Calculated properties

compound & space group & theory & electronic density of states near the Fermi level (within about 0.2 eV) [states/eV per atom] & ħω_p (directional average) [eV] & intraband plasma frequency ω$_p$ (E ∥ ab) [eV] & c-axis Drude plasma frequency [eV] & direction-averaged resistivity scaling figure of merit (ρ$_{0λ}$) [10⁻¹⁶ Ω m²] & ab-plane ρ × λ [10⁻¹⁶ Ω m²] \\
\hline
NiRh$_2$Al$_3$ & P-3m1, #164 & PBEsol & 0.624 & 5.372 & 5.410 & 5.296 & 9.361 & 9.321 \\